Calculated properties

Q: What does HSE06 on r2SCAN geometries give for an In atom (bonded to 5 O and 1 H; to 6 O without the defect; 1.96 Å from the defect) at an O vacancy holding one H (charge -1; as H on metal; the missing O was bonded to 1 In, 1 Ga and 1 Zn; nearest metals Zn at 1.5 Å, In at 2.1 Å, Ga at 2.5 Å, Zn at 3.3 Å and Zn at 3.4 Å) in amorphous oxide with a metal composition of In:Ga:Zn = 5:1:3 (remark: such values missed their lab check, which had only other elements; a learned potential made the glass; it may ionize in a larger cell; metals trap two of the electrons, and in HSE06 such forms are almost never as stable as charge +1)?
A: The quadrupole coupling C_Q of ¹¹⁵In is -121 MHz.

Q: What does rev-vdW-DF2 give for the band of the antisymmetric deformation of CH3 bonded to C (2 modes per cell) at the reacting site after the step Hf-O-H* + ZnEt2 → Hf-O-ZnEt* + C2H6 (earlier: HfCl4 binds at O-H and loses Cl as HCl, then H2O replaces the grafted group's Cl with OH, releasing HCl (three times)) on Q³ α-cristobalite SiO2(101) surface (4.9 SiOH nm⁻²) (cell covering 1.6 square nanometres) (remark: not checked against measurements; the product may have lower forms)?
A: The infrared intensity (per cell, field normal to the surface) is 3.4 km/mol.

Q: What does PBEsol at r2SCAN's lattice give for the complex formed by a Li-for-Ga substitution and a Sn-for-Ga substitution in gallium nitride GaN (charge state -1, Cs symmetry)?
A: The mean distance from Li to 4 N neighbours (for the defect's Li) is 2.017 Å.

Task: estimate the RPBE result for TaN (P-6m2) (WC-type structure, in tension along [2-1-13], other stresses relaxed).
Answer: true tensile stress (at 1% tensile strain) 5.28 GPa, true tensile stress (at 2.5% tensile strain) 12.5 GPa, true tensile stress (at 5% tensile strain) 22.6 GPa, true tensile stress (at 7.5% tensile strain) 30.4 GPa, true tensile stress (at 10% tensile strain) 36.2 GPa and true tensile stress (at 12.5% tensile strain) 39.8 GPa

Task: estimate the LAK on r2SCAN geometries result for a Ga atom (bonded to 5 O; 3.75 Å from the defect) at an O vacancy holding two H (charge 0; as two H on metals; the missing O was bonded to 1 In and 2 Ga; nearest metals Ga at 1.8 Å, In at 2.2 Å, Ga at 2.4 Å, Ga at 3.4 Å and Ga at 3.8 Å) in amorphous oxide with a metal composition of In:Ga:Zn = 2:3:1 (remark: such values missed their lab check; a learned potential made the glass).
Answer: quadrupole coupling C_Q of ⁷¹Ga -10.5 MHz

Q: What does DFT-r2SCAN give for interstitial Rh in zinc-blende GaAs (F-43m) (net spin 2 μB at charge +1 and 1 μB at charge 0) (remark: such energies were too low in their lab check)?
A: The vertical emission energy if radiative (electron capture at charge +1) is 0.24 eV, the vertical photoionization energy (electron release from charge 0) is 0.59 eV, the vertical emission energy if radiative (hole capture at charge 0) is 0.37 eV and the vertical photoionization energy (hole release from charge +1) is 0.71 eV.

Q: What does HISS give for the complex formed by a N-for-O substitution and an interstitial H atom in indium gallium zinc oxide InGaZnO4 (P2/m) (cations ordered, O site, first shell of 2 Ga + 2 Zn with mean distance 2.03 Å, m_tot = 1 μB at q = +3 and 0 μB at q = +2, metastable (not lowest-energy) state at q = +2) (remark: one charge is never the lowest (negative U); the pair isn't bound at some charges; such barriers missed their lab check, and real ones can be far lower)?
A: The classical capture barrier from the configuration-coordinate curves (electron capture at charge +3) is 0.12 eV, the Marcus capture barrier (electron capture at charge +3) is 0.13 eV, the classical capture barrier from the configuration-coordinate curves (hole capture at charge +2) is 0.00 eV and the Marcus capture barrier (hole capture at charge +2) is 0.00 eV.

Task: estimate the RPBE//r2SCAN+rVV10 result for HCl/GeO2(110) (rutile, 0.9 molecules nm⁻² adsorbed on the clean surface) (simulation cell with a 1.07 nm² cross-section parallel to the surface) (remark: sensitive to the slab's thickness).
Answer: shift of the vacuum level from the unmodified surface (against the potential deep in the slab) -0.09 eV

Task: estimate the harmonic transition-state theory on optB88-vdW//rev-vdW-DF2 result for the elementary step Si3H8* → SiH3SiHSiH3* + H* on the Si-terminated (110) surface of Mo3Si at a preadsorbed Si coverage of 8.9 nm⁻² (1.35 nm² of surface per periodic cell) (remark: the same calculation in rev-vdW-DF2 missed its lab check on clean surfaces' barriers; the barrier may be too low, as DFT didn't follow the whole path).
Answer: log10 of the forward rate constant in s⁻¹ (200 °C) 7.8, log10 of the forward rate constant in s⁻¹ (300 °C) 8.5, log10 of the forward rate constant in s⁻¹ (400 °C) 9.0, log10 of the backward rate constant in s⁻¹ (300 °C, per site at unit coverages) 1.3 and log10 of the reaction probability per collision from the gas (300 °C) -1.9

Q: What does HSE06 on r2SCAN geometries give for a Ga atom (bonded to 5 O at 1.86 to 1.99 Å) in amorphous indium-gallium oxide (2:1 In:Ga) (sample 4, generated by quenching, no defect introduced) (remark: such values missed their lab check; a learned potential made the glass)?
A: The quadrupole coupling C_Q of ⁷¹Ga is 10.2 MHz.

Task: estimate the ωB97M-V/C-PCM//B3LYP-D4 result for the cleavage of the Si–N bond of the silicon nitride cluster model Si(OH)F2-NHSiH3 by H3PO4 in aqueous solution (1 M etchant, 3 more waters treated explicitly, associative channel) (remark: this method missed its lab check; ωB97M-V's Si-N barriers are far below those from measured etch rates).
Answer: Gibbs energy barrier at 25 °C (largest rise from the reactants or any minimum reached first) 38.7 kJ/mol and log10 of the Eyring rate per bond in s⁻¹ (25 °C, 1 mol/L of etchant) 6.0

Task: estimate the transition-state theory on HSE06-D3(BJ)//r2SCAN+rVV10 result for the reaction N-H* + SiMe2Cl2 → N-SiMe2Cl* + HCl (first ligand exchange) on β-Si3N4(0001) with 6.0 NH2 and 6.0 NH per nm² (1.50 nm² cell) (remark: r2SCAN+rVV10 missed its lab check on barriers).
Answer: log10 of the rate constant of crossing the barrier in s⁻¹ (from the adsorbed state, 300 °C) 5.5 and log10 of the rate constant of crossing the barrier in s⁻¹ (from the adsorbed state, 400 °C) 6.4

Task: estimate the binary-encounter-Bethe (BEB) theory on Hartree-Fock orbitals with an ωB97M-V threshold result for gaseous Ge(SMe)4 (name: tetrakis(methanethiolato)germane) (remark: this method missed its lab check).
Answer: peak total electron-impact ionization cross section 29.9 Å²

Task: estimate the rev-vdW-DF2 result for WF6 adsorbed on bare Re(0001) (coverage 0.95 per nm², intact) (remark: partly dissociated, with a bond stretched by over 18%; at best metastable, as a reacted form is lower in r2SCAN+rVV10).
Answer: shortest bond from adsorbate W to surface Re 2.59 Å

Task: estimate the DFT-HSE06 result for interstitial hydrogen close to the interface of SiO2 with the (11-20) face of 4H-SiC (depth of 0.1 Å in amorphous SiO2 from interface 1, 1 C neighbor(s) in charge state +1, 2 Si neighbor(s) in charge state -1) (remark: one site in one model).
Answer: net spin moment (charge state +1) 0.00 μB, length of the H atom's shortest bond, to C (charge state +1) 1.105 Å and intrinsic atomic orbital (IAO) charge of the H atom (charge state +1) 0.26 e

Task: estimate the LAK ΔSCF on r2SCAN geometries result for an N atom (bonded to 6 Ti at 2.10 to 2.15 Å; 3.0 Å from the defect's centre; 2.2 Å into the electrode from the electrode's other outer plane) at an N vacancy (4.3 Å into the electrode from the electrode's outer plane) in a stack of TiN(001)/amorphous Al2O3/TiN(001) with an excess of 5.2 O atoms nm⁻² (remark: atoms' shifts narrowly missed their lab check; one small model of the interface; the stack has a lower, rebuilt form).
Answer: core-level N 1s binding-energy shift (relative to the same atom without the defect) 0.09 eV